Computed values

Calculations on Cr on an interstitial site at the Shockley partial with a 90° angle between Burgers vector and dislocation line in Si in Fd3̄m, no. 227 (Burgers vector 1/6⟨112⟩, line along ⟨110⟩, glide plane (111), core structure: glide set, with the single-period reconstruction, one defect per 15.4 Å of line) with r²SCAN yield a distance between Cr and its closest neighboring atom at the core, charge +1 of 2.56 Å, a q_Löwdin(Cr) at the dislocation core, defect charge q = +1 of 0.78 e, a Hirshfeld μ(Cr), core site, charge state +1 of 3.84 Bohr magnetons, a distance from the dislocation core center to the most stable site, q = +1 of 3.0 Å and an excess Voronoi volume, in the undecorated dislocation core, of the lowest-energy site for defect charge +1 of 1.7 %.
Calculations on yttrium-doped wurtzite Al₀.₇₅Sc₀.₂₅N (16.7% of cation sites) ((0001) film, 0% epitaxial strain, one Al₂₈Sc₁₂Y₈N₄₈ SQS supercell) with GGA-PBEsol (remark: the same calculation in r2SCAN+rVV10 missed its lab check) yield a high-frequency dielectric constant perpendicular to the c axis of 5.72 and a high-frequency dielectric constant parallel to the c axis of 5.97.
With r²SCAN+rVV10//rev-vdW-DF2, we obtain for atomic P adsorbed on Si-terminated MnP-type RhSi(011) (axes b < a < c) (remark: the same calculation in rev-vdW-DF2 missed its lab check) a reaction energy of formation from gaseous PH₃ and gaseous H₂ of -0.96 eV.
Calculations on an Ni atom inserted into amorphous Al₂O₃ (net charge +1, mean of per-cell minimum-energy sites) with r²SCAN (remark: this method missed its lab check; a learned potential made the glass) yield a dNN of Ni of 1.94 Å.
Calculations on a Ga atom (bonded to 5 O at 1.89 to 2.09 Å) in amorphous InGaZnO₄ quenched at 270 K/ps (pristine structure from quench run 4) with HSE06 on r²SCAN geometries (remark: such values missed their lab check; a learned potential made the glass) yield a ⁷¹Ga quadrupole coupling constant (C_Q) of 16.6 MHz.
Calculations on TaF2 adsorbed on N-terminated ε-TaN(10-11) with RPBE//rev-vdW-DF2 (remark: the same calculation in rev-vdW-DF2 missed its lab check) yield an E_form (ref. Ta(s), HF(g), H₂(g)) of -3.08 eV.
With vdW-DF2, we obtain for SiH(NMe2)3 adsorbed on bare Ru(0001) (0.99 intact molecules per nm²) (remark: the same calculation in r2SCAN+rVV10 missed its lab check; at best metastable, as a reacted form is lower in r2SCAN+rVV10) an Ead (negative values indicate attraction to the surface) of -0.54 eV.
With r²SCAN, we obtain for Pd substituting for Al in CuAl₂ in I4/mcm, no. 140 an Ω_rel (supercell size: 192 sites) of -2.6 Å³, a nearest defect atom–Al distance of 2.52 Å, a displacement of the Pd defect atom from its site center of 0.19 Å and a Bader charge of the Pd defect atom of -1.16 e.
With transition-state theory on rev-vdW-DF2//r²SCAN+rVV10, we obtain for tetrakis(dimethylamido)hafnium adsorbed on hydroxylated w-ZnO(0001) with 5.6 bridging OH nm⁻² (slab cell with a surface area of 1.08 nm²) (remark: not checked against measurements; includes a rearrangement of the surface; the polar slab has an unscreened field) an activation energy of non-dissociative desorption at 250 °C (Arrhenius) of 2.73 eV, a decadic logarithm of the molecular desorption rate constant in s⁻¹ at 150 °C of -8.8, a decadic logarithm of the molecular desorption rate constant in s⁻¹ at 250 °C of -2.5, a decadic logarithm of the molecular desorption rate constant in s⁻¹ at 350 °C of 1.7 and a decadic logarithm of the molecular desorption rate constant in s⁻¹ at 450 °C of 4.7.
With ωB97X-D3(BJ), we obtain for the transition state of the gas-phase reaction Hf(N(CH3)2)3Cp + SiH3NHSiH3 → Hf(N(SiH3)2)(N(CH3)2)3 + CpH (singlet path; second reactant: a molecular model of an imide bridge; surface modeled: silicon nitride) a forming H–C bond length of 1.34 Å and a Mayer bond order of the incipient H···C bond of 0.57.
Calculations on the reaction [C2H3O2]* + Mo(PhEt)2 → [C2H3O2]Mo(PhEt)* + PhEt (Mo(PhEt)2 = bis(ethylbenzene)molybdenum) at a full inhibitor layer of acetic acid (bound by AcOH + OH* → C2H3O2* + H2O; 3.4 per nm²) on amorphous SiO2 with 4.1 OH per nm² (1.45 nm² cell) with r²SCAN+rVV10 (remark: not checked against measurements; one patch of a glass that a learned potential made; the separated products may be too high; the slab has a lower form) yield a ΔEr for non-interacting reactants going to non-interacting products of 1.09 eV.
With G0W0@r²SCAN + r²SCAN+rVV10 relaxation energies, we obtain for Br substituting for Se in cristobalite-like GeSe₂ in I4̄2d, no. 122 (remark: not converged with the cell's size; not checked against measurements) a charge-state transition level (-/+) referenced to the VBM of 1.56 eV.
With PBE0-D3(BJ)/SMD//B3LYP-D4, we obtain for the transformation of HCl plus Al(OH)₂(SbH₂)(H₂O) into AlCl(OH)₂(H₂O) plus SbH₃ under aqueous conditions (un-ionized molecules at 1 M in pure water, without explicit solvation) (remark: checked against only a few measurements) a ΔG at 25 °C of -113.9 kJ/mol.
Calculations on the reaction Ru(tmm)(CO)3 → Ru(tmm)(CO)2* + CO* (Ru(tmm)(CO)3 = tricarbonyl(trimethylenemethane)ruthenium) at a full inhibitor layer of 3-hexyne (bound by hexyne → C6H9* + ½ H2; 2.8 per nm²) on TiN(100) (clean surface) (A = 1.78 nm², P = 10 Pa) with transition-state theory on r²SCAN+rVV10 (remark: not checked against measurements; from a constrained structure, not a true saddle; its electronic state is in doubt; the product can fall back, so it assumes a further step that takes 1 s; with estimated vibrations) yield a lg(r_net / s⁻¹) per site, competing pathways excluded, T = 150 °C of -19.9, a lg(r_net / s⁻¹) per site, competing pathways excluded, T = 250 °C of -18.7 and a lg(r_net / s⁻¹) per site, competing pathways excluded, T = 350 °C of -17.9.
Calculations on the pre-reactive complex for the protonolysis reaction NbI₅ + CH₃OH → Nb(CH₃O)I₄ + HI in the gas phase (spin-zero state) with ωB97X-D3(BJ) yield a H–I distance (bond formed in the reaction) of 2.66 Å and a Mayer bond order of the new H–I bond made by the reaction of 0.04.
Calculations on perovskite CaTiO3 with 1 Nb for Ti and 1 N for O in 8 formula units (lowest arrangement found, stress-free, space group P1, pseudocubic axes a ≤ b ≤ c, single domain at 0 K and fixed strain) with GGA-PBEsol (remark: the same calculation in r2SCAN+rVV10 missed its lab check; functionals disagree on how polar it is; the cell is polar, so this may be a frozen ferroelectric's response; r2SCAN+rVV10 overestimates undoped CaTiO3's permittivity) yield an isotropic average of the static dielectric tensor of 150, a static dielectric constant along a of 196, a static relative permittivity along the b axis of 156 and a c-axis static κ of 97.3.
With r²SCAN+rVV10//rev-vdW-DF2, we obtain for the elementary step Al(CH₃)₃* + ScI₃* → Al(CH₃)₃I* + ScI₂* on Al/Sc-terminated Al₃Sc(111) (remark: the same calculation in rev-vdW-DF2 missed its lab check; the saddle is only one stage's, and another may be higher; DFT didn't follow the whole path; the top lies below the separated reactants or products) an activation energy relative to the separately adsorbed reactants of 0.77 eV.
With ωB97X-D3(BJ), we obtain for gaseous HfCl2(NH3)⁺ (doublet, cation of: amminedichlorohafnium) a Hf–Cl distance (center to ligand) of 2.280 Å, a distance between Hf and N of 2.323 Å, an angle Cl-Hf-Cl of 123 degrees, a minimum bond angle θ(Cl–Hf–N) of 118 degrees and a largest ∠Cl–Hf–N of 119 degrees.
With r²SCAN, we obtain for tetragonal (P42/nmc) ZrO2 with Ce on 6.25% of the cation sites, with the dopants filling adjacent cation planes in turn, normal to the polar phase's c axis (stress-free, Zr30Ce2O64 cell) (remark: not checked against measurements) an average ion-clamped dielectric constant ε∞ of 5.20.
With HSE06-D3(BJ)//r²SCAN+rVV10, we obtain for a neutral Ge atom on Si's site in Br-passivated Si(001)-(2×1) (lateral cell area of 2.36 nm²) (remark: r2SCAN+rVV10 missed its lab check) a ΔE_seg (L9 → L1, surface layer), <0 favourable of 0.19 eV, a segregation energy from the ninth to the second atomic layer, negative if favourable of -0.03 eV, an E_seg, 9th → 3rd layer, between dimer rows (negative if favorable) of -0.03 eV, an E_seg, 9th → 3rd layer, under a dimer row (negative if favorable) of 0.03 eV, an E_seg(9→4), inter-row site, negative = favourable of -0.03 eV and a segregation energy to the 4th atomic layer from the 9th, under a dimer row (negative = energetically favored) of 0.04 eV.
Calculations on O trapped at a vacancy of Nb in NbAl3 in I4/mmm with RPBE on rescaled r²SCAN geometries (remark: not checked against measurements) yield a log10 of the vacancy concentration per host atom required to trap 50% of the O at 100 °C of -25.6, a log10 of the vacancy concentration per host atom required to trap 50% of the O at 400 °C of -14.4 and a log10 of the vacancy concentration per host atom required to trap 50% of the O at 800 °C of -9.3.
With r²SCAN, we obtain for the Σ5 (310)[001] symmetric tilt grain boundary in CsCl-type NiAl a r_void,max (void center to nearest nucleus) of 2.18 Å.
Calculations on a single W adatom on Mo(110) with Ni in a quarter of its top layer with r²SCAN+rVV10 (remark: not checked against measurements; the added element's arrangement is assumed) yield a lowest hopping diffusion barrier of 1.327 eV and an activation barrier for atomic exchange between the adatom and the surface layer of 1.153 eV.
With DD-r²SCAN, we obtain for Au on a lattice site in diamond-cubic Ge in Fd3̄m, no. 227 (spin state with total moment 1 μB for defect charge 0 and 0 μB for defect charge -1) (remark: the spin is unsure; such values missed their lab check) a PL FWHM (0 K, electron capture, initial charge 0) of 0.06 eV and a FWHM at 0 K of the luminescence from hole capture by a centre of charge -1 of 0.04 eV.
Calculations on the gas-phase reaction Al(CH3)3 + Si(OH)(OSiH3)3 → Al(CH3)2(OH) + Si(CH3)(OSiH3)3 (second reactant: a molecular model of a lone silanol; surface modeled: silica) with ωB97X-D3(BJ) yield a molar activation entropy from infinitely separated reactants along the singlet reaction path at 1 bar and 298 K of -224.6 J/(mol K) and a zero-point energy correction to the activation enthalpy from separated reactants (singlet pathway) of 11.8 kJ/mol.
Calculations on the reaction Hf(acac)4* + 4 H* (on O) → Hf vacancy holding 4 H + Hf(acac)4(g) at a top Hf atom (originally bonded to 6 O) on HfO₂(1̄11) (monoclinic phase, bare surface) (A = 1.31 nm² per surface cell) with RPBE//r²SCAN+rVV10 (remark: not checked against measurements; a state may be metastable; crowded by its periodic images) yield an etch product desorption energy of -1.26 eV.
Calculations on O substituting for C at the 90° C-core basal Shockley partial in SiC in P6₃mc, no. 186 (4H polytype, Burgers vector 1/3⟨1-100⟩, line along ⟨11-20⟩, glide plane (0001), core structure: glide set, with the double-period reconstruction, one defect per 12.3 Å of line) with dielectric-dependent r²SCAN hybrid on r²SCAN geometries (remark: the same calculation in r2SCAN missed its lab check in Si) yield a segregation energy from the bulk (charge state +2) to the dislocation core (charge state 0), Fermi level at mid-gap, sign chosen so that positive means attraction of 3.13 eV.
With GGA-PBEsol, we obtain for polar orthorhombic (Pca21) Hf0.5Zr0.5O2 with Te on 6.25% of the cation sites (stress-free, one quasi-random Hf15Zr15Te2O64 cell, single domain, axis 1 the long one and 3 along the polarization as counted from fluorite) (remark: not checked against measurements) a piezoelectric stress constant e33 of -1.11 C m⁻², a piezoelectric stress constant e31 of -1.58 C m⁻², a piezoelectric stress constant e32 of -1.37 C m⁻², a piezoelectric stress constant e15 of -0.29 C m⁻² and a piezoelectric stress constant e24 of 0.66 C m⁻².
With ωB97M(2)//PBE0-D3(BJ), we obtain for the gas-phase reaction Hf(OMe)3(OiPr) → HfH(OMe)3 + Me2CO (remark: not checked against measurements; the saddle lies below the separated products) a one-step enthalpic barrier at 298 K of 181.7 kJ/mol.
Calculations on the reaction SiF4* → SiF3* + F* on Mo/Si-terminated tetragonal MoSi2(110) with r²SCAN+rVV10//rev-vdW-DF2 (remark: the same calculation in rev-vdW-DF2 missed its lab check; DFT didn't follow the whole path) yield a forward barrier Ea,fwd, referenced to the adsorbed reactant of 0.59 eV and a transition-state level on the energy profile, with the gas-phase reactant as zero of 0.22 eV.
With r²SCAN on HSE06 geometries, we obtain for Ge substituting for N in hexagonal GaN (charge 0, spin 1/2, about C1 symmetry, nucleus: Ga with 3 N at 1.93 to 1.96 Å and 1 Ge at 2.26 Å, 2.26 Å from the atom with the most spin) a CQ(⁶⁹Ga) of 10.3 MHz and a Voronoi atomic spin population ρ of 0.036 electrons.
Calculations on N on O's site next to N on O's site in α-Al2O3 in R-3c (charge +2, spin 1, about C1 symmetry, nucleus: Al with 5 O at 1.85 to 1.97 Å and 1 N at 2.01 Å, 2.79 Å from the atom with the most spin) with PBEsol on HSE06 geometries (remark: the isotropic part lacks core polarization) yield an a_iso(²⁷Al) of 30.5 MHz and a ²⁷Al dipolar hyperfine coupling b (A∥ = a_iso + 2b) of 4.14 MHz.